We ran rev-vdW-DF2//r²SCAN+rVV10 on the reaction O-Ti(OEt)3* + H2O → O-Ti(OH)(OEt)2* + EtOH (co-reactant's ligand exchange; following O-H* + Ti(OEt)4 → O-Ti(OEt)3* + EtOH; the grafted Ti is bonded to one O and one OH of the surface) on OH-terminated anatase TiO<sub>2</sub>(001) with 4.7 terminal OH groups per nm² (slab model with a 1.28 nm² lateral cell) (remark: r2SCAN+rVV10 missed its lab check on barriers) and found that its activation barrier from the adsorbed state is 0.60 eV, its TS energy vs. separated reactants is 0.13 eV, its reverse barrier height with respect to the products in their adsorbed state is 0.65 eV and its overall activation energy, largest rise from any state to a later one, with desorption included is 0.80 eV.

When an iron atom occupying a lithium lattice site (Fe<sub>Li</sub>) in rhombohedral LiNbO<sub>3</sub> [R3c, No. 161] is calculated with HSE06 hybrid DFT (remark: less sure for a partly filled d or f shell; an unsure finite-size correction; the carriers may be the host's own; a charge may not be stable; the host's gap is unsure; this method missed its lab check), the (+5/+7) transition level above the valence band is 0.62 eV and the (+5/+7) transition level below the conduction band is 4.51 eV.

When the etch reaction in which HF in water breaks the Zn-O bond of Zn(OH)(H<sub>2</sub>O)<sub>2</sub>-OIn(OH)<sub>2</sub>(H<sub>2</sub>O) (a cluster mimicking IGZO, ITO or another oxide of In, Ga, Zn or Sn) (3 additional explicit water molecules, 1 M etchant, pathway in which the metal first binds the incoming group) is calculated with PBE0-D3(BJ)/SMD//B3LYP-D4 (remark: this method missed its lab check; includes the metal's uptake of water; the metal may hold too few waters; forms with a further bridge, which can be much lower, were left out), the Gibbs free energy of the reactant complex relative to the separated reactants at 25 °C is -23.3 kJ mol⁻¹, the free energy of the Zn–F bond-forming transition state TS1 relative to the isolated reactants at 25 °C is -8.2 kJ mol⁻¹ and the Gibbs energy of the second transition state relative to the separated reactants, Zn–O forms and Zn–O breaks, 25 °C is 5.4 kJ mol⁻¹.

We ran LAK on r²SCAN geometries on GaP (F-43m) with Si on 6.25% of the Ga sites (1.5×10²¹ cm⁻³) (periodic array of neutral dopants, at the undoped r2SCAN lattice, no spin-orbit coupling) (remark: not checked against measurements) and found that its undoped-host L-valley offset E<sub>L</sub> − E<sub>c</sub> is 0.234 eV, its Δ(E<sub>L</sub> − E<sub>c</sub>) of the L conduction valley on doping is -0.070 eV, its undoped-host Γ-valley offset E<sub>Γ</sub> − E<sub>c</sub> is 0.657 eV and its change in Γ-valley energy upon doping, measured from the conduction band edge is 0.043 eV.

We ran ωB97X-D3(BJ) on the vapour-phase ligand metathesis SiH(N(CH<sub>3</sub>)<sub>2</sub>)3 + GeH<sub>4</sub> → SiH<sub>2</sub>(N(CH<sub>3</sub>)<sub>2</sub>)2 + GeH<sub>3</sub>N(CH<sub>3</sub>)<sub>2</sub> and found that its change in entropy from reactants to products at 298 K and 1 bar is 41.0 J/(mol K) and its ZPE correction to ΔH<sub>rxn</sub> is 2.5 kJ mol⁻¹.

We ran LAK on r²SCAN geometries on an O atom (bonded to 3 Zn; 3.69 Å from the defect) at interstitial H (charge -1; as a hydroxyl; nearest metals Zn at 2.5 Å, Ga at 2.5 Å, Zn at 2.6 Å, Zn at 2.7 Å and Zn at 3.0 Å) in gallium zinc oxide (amorphous, 1 Ga per 2 Zn) (remark: such values missed their lab check; a learned potential made the glass; metals trap two of the electrons, and in HSE06 such forms are almost never as stable as charge +1; includes a lasting rearrangement of the glass) and found that its ¹⁷O quadrupolar coupling constant C_Q is 4.60 MHz.

We ran r2SCAN meta-GGA on an O atom (bonded to 2 Ga and 1 Zn; 3.21 Å from the defect) at interstitial H (charge -1; as a hydroxyl; nearest metals Ga at 2.4 Å, Ga at 2.6 Å, Zn at 2.7 Å, Ga at 2.8 Å and Ga at 2.8 Å) in amorphous Ga-Zn oxide (Ga:Zn = 1:1) (remark: not checked against measurements; a learned potential made the glass; metals trap two of the electrons; without the cell's charged background, about 0.2 eV higher per unit of positive charge; with the core hole its sign may differ) and found that its initial-state O 1s core-level binding energy shift relative to the O average in the defect-free film is 0.03 eV and its initial-state contribution to the O 1s binding energy shift, referenced to the same atom with no defect present is 0.01 eV.

We ran HSE06 ΔSCF on r²SCAN+rVV10 geometries on a surface Si atom (bonded to 3 Si, and to O of the adsorbate; level with the adsorbate-free surface's top heavy atom) beside reacted HCOOH (turned into CH3O2 (with H from the slab, on Si)) on H-capped Si(110) with H bonded 1:1 to the top-layer Si atoms (coverage 0.80 × 10¹⁴ cm⁻²) (remark: other products may be lower) and found that its binding energy E<sub>b</sub> of the silicon 2p3/2 level with respect to the vacuum level of the surface without adsorbates (calibrated to one measured line) is 104.78 eV and its ΔE<sub>B</sub>(Si 2p3/2) relative to the substrate line is 0.82 eV.

We ran HSE06 hybrid DFT on an yttrium atom occupying an aluminum lattice site complexed with an yttrium atom occupying an aluminum lattice site (Y<sub>Al</sub>–Y<sub>Al</sub>) in α-Al<sub>2</sub>O<sub>3</sub> [R-3c, No. 167] (charge +1, spin 1/2, about C1 symmetry, nucleus: Y with 9 O at 2.03 to 2.88 Å, part of the defect, 2.51 Å from the atom with the most spin) and found that its integrated spin magnetization in the atom's Voronoi volume is -0.005 electrons, its N<sub>s</sub>↑ − N<sub>s</sub>↓ in the atom's PAW sphere is -0.002 electrons, its d contribution to the site's PAW-sphere spin magnetisation is -0.008 electrons and its f-orbital spin population in the atom's PAW sphere is 0.001 electrons.

We ran ωB97M-V/SMD//B3LYP-D4 on the aqueous oxidation of the Si-Si bond of SiH(OSiH3)(SiH3)-SiH3 (a cluster model of silicon's native oxide) by H2O2 with NH3 (3 further explicit waters, etchant at 1 mol/L, its parts already together, multistep oxidation) (remark: this method missed its lab check) and found that its gas-phase electronic component of the free-energy barrier at 25 °C is -5.0 kJ mol⁻¹, its contribution of implicit solvation to the free energy of activation at 25 °C is -15.3 kJ mol⁻¹, its ZPE correction to the activation free energy at 25 °C is 8.8 kJ mol⁻¹, its thermal enthalpy correction to ΔG‡ (excluding ZPE) at 25 °C is -1.4 kJ mol⁻¹ and its entropy term (-TΔS) of the free energy barrier at 25 °C is 61.4 kJ mol⁻¹.

When volume diffusion of Mo in BCC W is calculated with RPBE (remark: the same calculation in r2SCAN missed its lab check), the diffusion activation energy Q, including any defect formation is 4.82 eV.

We ran DFT-LDA on Ruddlesden-Popper Sr<sub>4</sub>Ti<sub>3</sub>O<sub>10</sub> with 4 Sr replaced by Ba per 2 formula units (lowest-energy ordering found, stress-free, I4/mmm symmetry, axes from the undistorted Ruddlesden-Popper structure (a ≤ b), single-domain clamped crystal at 0 K) (remark: the same calculation in r2SCAN+rVV10 missed its lab check; functionals disagree on whether it's polar) and found that its dielectric constant along b between fields of ±1 MV/cm is 161, its change in polarization along b on applying 1 MV/cm is 14.14 μC/cm² and its energy storage density at 1 MV/cm along b is 4.80 J/cm³.

We ran r²SCAN+rVV10 on one Cl atom on free-standing graphene with a single C vacancy (remark: barely checked against measurements) and found that its lowest-energy-site energy relative to adsorption on the pristine layer is -2.04 eV.

We ran r2SCAN meta-GGA on an O atom (bonded to 1 In and 2 Ga; 2.84 Å from the defect) at interstitial H (charge +1; as a hydroxyl; nearest metals In at 2.7 Å, In at 2.8 Å, In at 3.0 Å, Ga at 3.2 Å and Ga at 3.3 Å) in amorphous InGaZnO4 of low density (5.53 g/cm³) (remark: not checked against measurements; a learned potential made the glass; includes a lasting rearrangement of the glass; without the cell's charged background, about 0.2 eV higher per unit of positive charge; with the core hole its sign may differ) and found that its initial-state O 1s core-level binding energy shift relative to the O average in the defect-free film is 0.26 eV and its initial-state contribution to the O 1s binding energy shift, referenced to the same atom with no defect present is 0.10 eV.

When P on N's site next to a vacancy of N in θ-TaN [P-6m2] (in the lowest form on its migration path) is calculated with DFT (PBEsol) (remark: a rival form or path lies close; a doubtful electronic state; not checked against measurements), the Ω<sub>rel</sub> is 10.1 Å3.

We ran r2SCAN meta-GGA on ZrN [Fm-3m, No. 225] (uniaxial tension along [111] superimposed on a constant hydrostatic tensile stress of 2 GPa, other stress components relaxed, stress and strain relative to the hydrostatic state) (remark: past the first instability in r2SCAN) and found that its transverse strain along [1-10] at 20% tensile strain is -3.6 %, its transverse strain along [1-10] at 22.5% tensile strain is -3.7 %, its transverse strain along [1-10] at 25% tensile strain is -3.8 %, its transverse strain along [1-10] at 27.5% tensile strain is -3.9 %, its transverse strain along [1-10] at 30% tensile strain is -4.0 % and its transverse strain along [1-10] at 32.5% tensile strain is -4.0 %.